Computed values

Compound & System & Method & Remark & Reaction energy for filling the oxygen vacancy with ½Cl2 (charge state 0 → +1, Fermi level at the CBM, negative if favorable) [eV] & Reaction energy for filling the oxygen vacancy with ½Cl2 (charge state +2 → +1, Fermi level at the CBM, negative if favorable) [eV] \\
\hline
Cl_O in low-density a-InGaZnO4 (4.75 g/cm³) & O site originally coordinated by Ga (1.82 Å) and two In (2.06 and 2.11 Å) & DD-PBE0 & a learned potential made the glass; not checked against measurements; one site in one model; a lower form of another sort isn't counted & -0.79 & -2.39 \\